{"formula": "one Ru atom on free-standing monolayer h-BN with a 21.8° tilt boundary of pentagons and heptagons, with B-B bonds", "case": "where it lands from above", "xc": "r²SCAN+rVV10", "remark": "this method missed its lab check", "z coordinate relative to the sheet's mid-plane [angstrom]": 2.13}
{"formula": "lone chromium atom on a free-standing one-layer h-BN membrane with a 21.8° pentagon/heptagon tilt grain boundary of the B-B bonded type", "case": "at its adsorption site for approach from above", "xc": "r²SCAN+rVV10", "remark": "this method missed its lab check", "z coordinate relative to the sheet's mid-plane [angstrom]": 2.45}
{"formula": "one platinum atom on an unsupported 1H-phase TaS₂ monolayer with one sulfur vacancy on the upper side", "case": "adsorbed state for incidence from below", "xc": "rev-vdW-DF2", "remark": "the same calculation in r2SCAN+rVV10 missed its lab check", "z coordinate relative to the sheet's mid-plane [angstrom]": -1.62}
{"formula": "one lead atom on an unsupported 1H-phase NbS₂ monolayer with one sulfur vacancy on the upper side", "case": "adsorbed state for incidence from below", "xc": "rev-vdW-DF2", "remark": "the same calculation in r2SCAN+rVV10 missed its lab check", "z coordinate relative to the sheet's mid-plane [angstrom]": -2.64}
{"formula": "one Bi atom on free-standing monolayer 1H-WSe2 with a vacancy of one W and three of its Se neighbours (cut from the upper face)", "case": "where it lands from below", "xc": "r²SCAN+rVV10", "remark": "this method missed its lab check", "z coordinate relative to the sheet's mid-plane [angstrom]": -2.22}
{"formula": "one Sb atom on freestanding single-layer h-BN with an isolated N monovacancy", "case": "at its adsorption site for approach from above", "xc": "r²SCAN+rVV10", "remark": "this method missed its lab check", "z coordinate relative to the sheet's mid-plane [angstrom]": 1.84}
{"formula": "single Y atom on suspended single-layer 1T-HfSe₂ with one V_Se in the top face", "case": "at its adsorption site for approach from above", "xc": "r²SCAN+rVV10", "remark": "this method missed its lab check", "z coordinate relative to the sheet's mid-plane [angstrom]": 2.46}
{"formula": "Bi adatom on free-standing h-BN monolayer with one 90°-rotated bond (Stone-Wales defect)", "case": "adsorbed state for incidence from below", "xc": "r²SCAN+rVV10", "remark": "this method missed its lab check; the atom heals the defect", "z coordinate relative to the sheet's mid-plane [angstrom]": -3.52}